Calculated properties

Compound & System & Functional & Remark & Surface preparation energy (distortion to the adsorption geometry) [eV] & Deformation energy of the adsorbate [eV] & Interaction energy of the deformed adsorbate and surface [eV] & Nonlocal vdW term of the adsorption energy [eV] \\
\hline
SiMe4 adsorbed on α-quartz SiO2(0001) with 9.7 geminal silanols per nm² & coverage 0.70 per nm², intact & r2SCAN+rVV10 & - & 0.01 & 0.01 & -0.37 & -0.26 \\
AlMe3 adsorbed on hydroxylated wurtzite ZnO(10-10), with 3.0 terminal OH, 3.0 bridging OH and 3.0 H2O per nm² & not dissociated, surface concentration 0.75E14 cm-2 & r2SCAN+rVV10 & a bond of the surface opens & 0.64 & 0.44 & -2.71 & -0.35 \\
SiMe3(NEt2) adsorbed on hydroxylated monoclinic HfO2(-111), with 2.3 terminal OH and 2.3 bridging OH per nm² & not dissociated, surface concentration 0.76E14 cm-2 & r2SCAN+rVV10 & - & 0.09 & 0.09 & -1.24 & -0.60 \\
GaMe3 adsorbed on bare GaAs(110) & coverage 0.74 per nm², intact & r2SCAN+rVV10 & at best metastable, as a reacted form is lower in r2SCAN+rVV10 & 0.13 & 0.33 & -1.44 & -0.37 \\